Simulation summary

Crystal	Symmetry	System	Theory	Remark	Result
GeSi<sub>5</sub>	P3m1, #156	-2.4% uniaxial strain along [11-20]	GFN1-xTB (tight binding)	-	elastic strain energy 5.143 meV per atom; σ (uniaxial, tension positive) -3.097 GPa
VZrPt<sub>2</sub>S<sub>8</sub>	P3m1, #156	at 1 GPa	HSE06+D3(BJ)	-	total magnetic moment per atom 0.09 μB per atom
RbCuC<sub>2</sub>	P4<sub>2</sub>/mmc, #131	-	PBEsol+D3	-	ΔE<sub>f</sub> 0.42 eV atom⁻¹
ordered Ta<sub>3</sub>W<sub>0.5</sub>Mo<sub>0.5</sub>	Fmmm, #69	-	r2SCAN	-	theoretical energy band gap 0.00 eV
MnFe<sub>2</sub>Ni<sub>8</sub>	C2/m, #12	-	MEAM (force field)	-	lowest optical phonon frequency at Γ (imaginary shown as negative) 143.0 cm-1
TiBiO3	Pm-3m	-	r2SCAN	-	unit-cell edge length a 3.938 Å; density 8.287 g cm⁻³; average nearest-neighbor distance ⟨d<sub>NN</sub>⟩ 2.132 Å
ordered W<sub>0.5</sub>Mo<sub>0.5</sub>S<sub>0.5</sub>SeTe<sub>0.5</sub>	P3m1, #156	+2% biaxial strain in the (0001) plane	r2SCAN+D3(BJ)	-	strain perpendicular to the (0001) plane -0.948 %
ScPtAuCu	Pmmm, #47	-	r2SCAN	-	volume per atom 16.0 Å3/atom
C<sub>14</sub>N<sub>2</sub>H<sub>6</sub>SeS	P1, #1	at 6 GPa	HSE06+D3(BJ)	-	theoretical minimum vertical band gap 2.114 eV
C<sub>6</sub>H<sub>8</sub>O<sub>5</sub>	P2/c, #13	at 2 GPa	r2SCAN+D3(BJ)	-	theoretical minimum vertical band gap 3.342 eV
Cu<sub>4</sub>LiAl	C2/m, #12	+2% uniaxial strain along [001], other dimensions held	LDA	-	electronic density of states near the Fermi level (within about 0.2 eV) 0.290 states/eV per atom
ordered Sn<sub>0.375</sub>Si<sub>0.625</sub>	Pmm2, #25	-	GFN1-xTB (tight binding)	without LO-TO splitting	top zone-centre optical mode 470 cm-1
Ce<sub>2</sub>Ni<sub>4</sub>InSi<sub>3</sub>	P-4m2, #115	-	r2SCAN	-	reflectance R at λ = 589 nm 51.34 %; n at 589 nm 2.450; imaginary refractive index (589 nm) 2.870; n at 193 nm 1.828; imaginary refractive index (193 nm) 2.179
InGa<sub>2</sub>Al<sub>3</sub>As<sub>6</sub>	P3m1, #156	+1.6% uniaxial strain along [11-20]	r2SCAN	-	effective mass of electrons 0.16 m_0
Co4PdSi5	P4/m	-	SevenNet-l3i5 (machine-learned potential)	-	ΔE<sub>f</sub> -0.41 eV atom⁻¹
Hf<sub>2</sub>Pd<sub>3</sub>Ag	P4mm, #99	-	SevenNet-0 (machine-learned potential)	-	lowest optical phonon frequency at Γ (imaginary shown as negative) 58.65 cm-1
Ni<sub>5</sub>CuGa<sub>4</sub>	P4/mmm, #123	-	WC	-	electronic density of states near the Fermi level (within about 0.2 eV) 0.472 states/eV per atom
Pt<sub>8</sub>Cu	I4/mmm, #139	-	EAM (force field)	-	bulk modulus 280 GPa
Fe<sub>2</sub>Ni<sub>3</sub>Ge	P-3m1, #164	-	r2SCAN	-	electronic density of states near the Fermi level (within about 0.4 eV) 0.690 states/eV per atom; DOS spin polarization near E<sub>F</sub> -49.28 %; largest local spin magnetic moment μ<sub>spin</sub> 2.948 μB
CoAl<sub>3</sub>	P6<sub>3</sub>/mmc, #194	+2.25% uniaxial strain along [0001], other dimensions held	PBEsol+DMFT	-	theoretical energy band gap 0.00 eV
KAuH<sub>2</sub>S<sub>2</sub>	Pm, #6	-	HSE06@PBE	-	theoretical energy band gap 2.14 eV
YPdAl<sub>5</sub>	P4/mmm, #123	+1% uniaxial strain along [100], other dimensions held	v2-sregTM	-	electronic density of states near the Fermi level (within about 0.2 eV) 0.313 states/eV per atom
ordered Ta<sub>0.5</sub>Nb<sub>0.5</sub>C	P2/m, #10	P2/m order	SCAN	-	theoretical energy band gap 0.00 eV
Bi<sub>2</sub>Ge<sub>2</sub>O<sub>7</sub>	Fd-3m, #227	+2.4% uniaxial strain along [001]	PBEsol	-	elastic strain energy 4.566 meV per atom; σ (uniaxial, tension positive) 5.312 GPa
CdSiH<sub>6</sub>	R-3, #148	-	PBEsol	-	C<sub>33</sub> 69.15 GPa; C<sub>44</sub> 24.56 GPa; ν<sub>H</sub> 0.171; longitudinal wave speed c<sub>L</sub> in a polycrystal 3.850 km/s; transverse sound velocity v<sub>t</sub> of the polycrystalline aggregate 2.425 km/s; Debye temperature Θ<sub>D</sub> from the average sound velocity 380.1 K
ordered In<sub>0.25</sub>Al<sub>0.75</sub>S	P6<sub>3</sub>mc, #186	+2% biaxial strain in the (0001) plane	HSE06+D3	-	strain perpendicular to the (0001) plane -0.954 %
ordered In<sub>0.25</sub>Al<sub>0.75</sub>P	P3m1, #156	-	HSE06	-	theoretical minimum vertical band gap 2.511 eV
Mg8TiSi3Se16	Pm	-	PBEsol	-	ΔE<sub>f</sub> -0.96 eV atom⁻¹
Al<sub>7</sub>P<sub>5</sub>As<sub>2</sub>	I-4m2, #119	-	MACE-MPA-0+D3(BJ) (machine-learned potential)	-	bulk modulus 99 GPa
VIn4	Im-3m	-	PBEsol	-	C<sub>44</sub> 43.05 GPa; largest local spin magnetic moment μ<sub>spin</sub> 0.753 μB; ν<sub>H</sub> 0.251; longitudinal wave speed c<sub>L</sub> in a polycrystal 4.156 km/s; transverse sound velocity v<sub>t</sub> of the polycrystalline aggregate 2.398 km/s; Debye temperature Θ<sub>D</sub> from the average sound velocity 273.3 K
AgCu<sub>2</sub>PSe<sub>4</sub>	I-42m, #121	-	HSE06	-	theoretical minimum vertical band gap 1.445 eV; hole effective mass (harmonic mean over directions) 0.322 m_0
Ta5VCo10	Immm	+1.5% biaxial strain in the (001) plane	PET-OMat-S (machine-learned potential)	-	elastic strain energy 5.507 meV per atom; mean in-plane stress σ<sub>∥</sub> (positive = tensile) 4.428 GPa